| Crystal | Case | Theory | Remark | Intrinsic-atomic-orbital (IAO) charge of O (ground state) [e] |
|---|---|---|---|---|
| amorphous SiO2 on amorphous InGaZnO4 (model 2) | O atom (bonded to 1 C at 1.24 Å and 1 Zn at 1.97 Å with an angle of 144°; bonded to the added C; 4.6 Å into the amorphous InGaZnO4 from the interface) at C on O's site with added F (charge +5; 4.4 Å into the amorphous InGaZnO4 from the interface) in a stack | HSE06 hybrid DFT | one small model of the interface; includes a wider rearrangement of the stack; an unsure alignment; atoms move off their sites | -0.59 |